Computed values

crystal & symmetry & method & result \\
\hline
Fe5 Ni1 & R-3m, no. 166 & MEAM (force field) & shear modulus (Hill average) 25.85 GPa; Young's modulus (Hill average) 73.01 GPa; elastic constant C11 176.6 GPa; elastic constant C12 118.3 GPa; elastic constant C13 119.1 GPa; elastic constant C33 180.2 GPa \\
GaAlAsSb & Pm & PBE & shear modulus (Hill average) 31.77 GPa; Young's modulus (Hill average) 79.52 GPa; highest zone-centre vibration of the computed cell 344.8 cm⁻¹; Poisson's ratio (Hill average) 0.251; Vickers hardness (empirical estimate) 4.798 GPa; longitudinal speed of sound in a polycrystal 4.595 km/s \\
Fe2 Mn1 Ni3 & P2/m, no. 10 & MEAM (force field) & shear modulus (Hill average) 38.63 GPa; Young's modulus (Hill average) 107.8 GPa; Poisson's ratio (Hill average) 0.395; longitudinal speed of sound in a polycrystal 5.218 km/s; transverse speed of sound in a polycrystal 2.171 km/s; elastic Debye temperature 323.3 K \\
Ga1 O3 Sc1 & C2/m, no. 12 & MACE-MPA-0 (machine-learned potential) & shear modulus (Hill average) 68.01 GPa; Young's modulus (Hill average) 177.0 GPa; highest zone-centre vibration of the computed cell 686.0 cm⁻¹; Poisson's ratio (Hill average) 0.301; longitudinal speed of sound in a polycrystal 7.329 km/s; transverse speed of sound in a polycrystal 3.908 km/s \\
In4 S2 Se1 Te1 & Cm, no. 8 & SevenNet-l3i5+D3(BJ) (machine-learned potential) & shear modulus (Hill average) 11.12 GPa; Young's modulus (Hill average) 29.36 GPa \\
Si6 Ta1 V1 W1 & I4mm, no. 107 & MACE-MPA-0 (machine-learned potential) & shear modulus (Hill average) 140.6 GPa; Young's modulus (Hill average) 349.4 GPa; elastic constant C11 346.8 GPa; elastic constant C12 175.2 GPa; elastic constant C13 120.1 GPa; elastic constant C33 521.6 GPa \\
Bi2 Sb1 Sc1 Te6 & Cm, no. 8 & PET-MAD-S 1.6+D3(BJ) (machine-learned potential) & shear modulus (Hill average) 18.37 GPa; Young's modulus (Hill average) 45.85 GPa; Poisson's ratio (Hill average) 0.248 \\
Ga6 La2 Mn1 & Fm-3m, no. 225 & MACE-MPA-0 (machine-learned potential) & shear modulus (Hill average) 41.51 GPa; Young's modulus (Hill average) 101.2 GPa; elastic constant C11 140.4 GPa; elastic constant C12 20.03 GPa; elastic constant C44 32.24 GPa \\